Computed values

With MACE-MPA-0 (machine-learned potential), we obtain for S2Sc4SeTe3 (No. 44) an E_form of -1.15 eV per atom.

Calculations on Ag2BiO4Sb (No. 5) with DFT (LDA) (remark: doubtful: it relaxed to a cell whose proportions differ from the given one's by over 8%) yield an E_form of -0.79 eV per atom.

Calculations on Ag6AlCo (No. 123) with DFT-r2SCAN (remark: not the ground state; doubtful) yield an E_form of 0.11 eV per atom.

With DFT-r2SCAN, we obtain for MgO6Sc2Si (No. 187) an E_form of -3.23 eV per atom.

With SevenNet-l3i5 (machine-learned potential), we obtain for Co2Ni3Zn2 (No. 160) an E_form of -0.02 eV per atom.

With MACE-MPA-0 (machine-learned potential), we obtain for Fe8MnPd4Pt3 (No. 99) an E_form of -0.09 eV per atom.

With WC, we obtain for C5Si2Ti2W (No. 156) (remark: doubtful: it includes the strain energy of another functional's geometry) an E_form of 0.07 eV per atom.

Calculations on BeHgMg2Te4 (No. 156) with DFT-r2SCAN yield an E_form of -0.61 eV per atom.

With DFT-PBEsol, we obtain for Hf2FeMg (P4/mmm) an E_form of -0.05 eV per atom.

With SevenNet-0 (machine-learned potential), we obtain for FeIrPt6 (No. 139) an E_form of 0.01 eV per atom.

Calculations on TaNbCN (R-3m) with AM05 (remark: doubtful: it includes the strain energy of another functional's geometry) yield an E_form of -1.00 eV per atom.

Calculations on TaNb5C3Te6 (Cm) with optB86b-vdW (remark: doubtful: it includes the strain energy of another functional's geometry) yield an E_form of -0.56 eV per atom.

With DFT-PBEsol, we obtain for BaLa2Se3 (No. 164) an E_form of -2.03 eV per atom.

Calculations on CNb2Se2 (No. 166) (input structure in space group C2/m) with optB88-vdW yield an E_form of -0.86 eV per atom.

Calculations on C6H8B2Se4 (P-1) with r²SCAN+D3(BJ) yield an E_form of -0.06 eV per atom.

Calculations on Sc4BiSe3 (I4/mmm) with DFT (LDA) (remark: doubtful: it includes the strain energy of another functional's geometry) yield an E_form of -1.40 eV per atom.

With DFT-r2SCAN, we obtain for BaGa2GeZn (No. 119) an E_form of -0.41 eV per atom.

With DFT-r2SCAN, we obtain for AlFeGa (No. 107) an E_form of -0.11 eV per atom.

Calculations on Ge2Te5 (No. 12) with PET-OMat-S (machine-learned potential) yield an E_form of -0.01 eV per atom.

Calculations on Hf2Se7TeZr2 (No. 8) with rVV10 yield an E_form of -1.23 eV per atom.

With DFT-r2SCAN, we obtain for CdInLaSe2Te (No. 6) an E_form of -1.15 eV per atom.

With LAK, we obtain for AsBiNbTa (No. 8) (remark: doubtful: it includes the strain energy of another functional's geometry) an E_form of 0.01 eV per atom.

Calculations on BaLaPt (No. 129) with DFT-r2SCAN yield an E_form of -0.82 eV per atom.

Calculations on Ag5Ga4 (I4/mmm) with PET-OMAD-S (machine-learned potential) yield an E_form of -0.03 eV per atom.

With optB88-vdW, we obtain for AlGaSSe2 (P1) (remark: doubtful: it includes the strain energy of another functional's geometry) an E_form of -0.79 eV per atom.

Calculations on Cd2Mg2S5Zn (No. 44) with DFT-r2SCAN yield an E_form of -1.17 eV per atom.

When Pd4S (P-421c) is measured, the formation enthalpy is -16.5 kcal/mol (298 K). Calculations on Pd4S (No. 114) with mBEEF (remark: doubtful: it includes the strain energy of another functional's geometry) yield an E_form of -0.18 eV per atom.

Calculations on C4HfSiTa2 (No. 156) with DFT-r2SCAN yield an E_form of -0.18 eV per atom.

Calculations on Y2BiS2 (I4/mmm) with DFT-r2SCAN yield an E_form of -1.54 eV per atom.

With MACE-MPA-0 (machine-learned potential), we obtain for AsGa4N2P (No. 8) an E_form of -0.17 eV per atom.

With DFT-PBEsol, we obtain for In3AlP2Sb2 (P3m1) an E_form of -0.11 eV per atom.

With PBEsol+D3(BJ), we obtain for C6H9BrN2S2 (No. 15) (remark: doubtful: it includes the strain energy of another functional's geometry) an E_form of -0.11 eV per atom.